Simulation summary

* Hf2Ti3Al2C3 [R-3m, no. 166], Ti-site Ta (TaTi) (3-fold site), substitution level 1/12: SG4 average DOS within approximately ±0.4 eV of the Fermi level 0.327 states/eV per atom
* HfNbCN [P3m1, no. 156], neutral missing Nb atom (VNb) (next to 3 C and 3 N), 32-atom simulation cell: HSE06 average DOS within approximately ±0.4 eV of the Fermi level 0.258 states/eV per atom
* half-Heusler MgPdSb, Sb-site Sn (SnSb), 12.5% Sn substitution: WC average DOS within approximately ±0.4 eV of the Fermi level 0.381 states/eV per atom
* La2Rh3Ge [R-3m, no. 166]: N12 average DOS within approximately ±0.4 eV of the Fermi level 0.547 states/eV per atom
* ordered Hf0.25Zr0.75 [Pmm2, no. 25], neutral Zr on the Hf site (ZrHf), 32-atom simulation cell: PBEsol average DOS within approximately ±0.4 eV of the Fermi level 1.145 states/eV per atom
* Hf3Zr2ScCoBi2 [Ama2]: PBEsol average DOS within approximately ±0.4 eV of the Fermi level 0.882 states/eV per atom, energy relative to the composition-weighted average of Hf4Zr2CoBi2 and Zr2Sc4CoBi2 in their Amm2 forms 18.63 meV/atom
* Sc4Pt3Ga [R-3m, no. 166], neutral missing Sc atom (VSc) (8-fold site), 32-atom simulation cell: HSE06 average DOS within approximately ±0.4 eV of the Fermi level 0.452 states/eV per atom
* Cu2HfAs2 [P-3m1, no. 164]: HSE12 average DOS within approximately ±0.4 eV of the Fermi level 0.089 states/eV per atom
* Ti2ZnN MAX phase, N-site B (BN), substitution level 1/8: PBEsol average DOS within approximately ±0.4 eV of the Fermi level 0.583 states/eV per atom
* Ca2Ag5Zn5 [Pmmm, no. 47], Ca-site Y (YCa) (next to 10 Ag and 8 Zn), substitution level 1/4: r2SCAN+rVV10 average DOS within approximately ±0.4 eV of the Fermi level 0.429 states/eV per atom
* Au3SnSb2 [I4/mmm], neutral Au vacancy (next to 2 Sb and 4 Sn), 30-atom cell: HISS average DOS within approximately ±0.4 eV of the Fermi level 0.411 states/eV per atom
* Nb3Ru [P4/mmm], neutral Nb vacancy (next to 4 Nb and 4 Ru), 32-atom cell: PBEsol average DOS within approximately ±0.4 eV of the Fermi level 0.753 states/eV per atom
* Ti4Pd4Zn [I4/mmm, no. 139], neutral missing Pd atom (VPd), 27-atom simulation cell: vdW-DF2 average DOS within approximately ±0.4 eV of the Fermi level 1.046 states/eV per atom
* Ba3Zn4Si4 [C2/m, no. 12], Zn-site Cd (CdZn) (4-fold site), substitution level 1/12: r2SCAN+D3(BJ)-ATM average DOS within approximately ±0.4 eV of the Fermi level 0.291 states/eV per atom
* rock-salt GaTe [Fm-3m, no. 225]: rMS-RPBEl average DOS within approximately ±0.4 eV of the Fermi level 0.365 states/eV per atom
* LaSnO [P4/nmm, no. 129], O-site C (CO), substitution level 1/8: r²SCAN average DOS within approximately ±0.4 eV of the Fermi level 0.369 states/eV per atom
* Ta3Mo2 [I4/mmm, no. 139]: HSE12 average DOS within approximately ±0.4 eV of the Fermi level 0.697 states/eV per atom
* Zr2Ta2MoC5 [C2/m, no. 12], neutral missing C atom (VC) (next to 6 Ta), 30-atom simulation cell: PBEsol average DOS within approximately ±0.4 eV of the Fermi level 0.301 states/eV per atom
* Hf3TaSiC [Aem2]: HSE06 average DOS within approximately ±0.4 eV of the Fermi level 0.316 states/eV per atom
* SrLa3Zn2 [P4/mmm]: r²SCAN average DOS within approximately ±0.4 eV of the Fermi level 1.088 states/eV per atom
* SnGe13 [P1], Sb substituting for Ge (site 12 of 13), 1 in 26: HSE06 average DOS within approximately ±0.4 eV of the Fermi level 0.181 states/eV per atom
* Sr2IrNi [R3m, no. 160]: HSEsol average DOS within approximately ±0.4 eV of the Fermi level 0.568 states/eV per atom
* Zr3NbCu2 [P4/mmm, no. 123], Nb-site Sc (ScNb), substitution level 1/4: r²SCAN average DOS within approximately ±0.4 eV of the Fermi level 1.038 states/eV per atom
* VIrCoAl [F-43m], neutral Ir-on-Al antisite, 32-atom cell: r²SCAN average DOS within approximately ±0.4 eV of the Fermi level 0.483 states/eV per atom, total spin magnetic moment of the cell 17.98 μ_B, maximum local spin moment 1.707 μ_B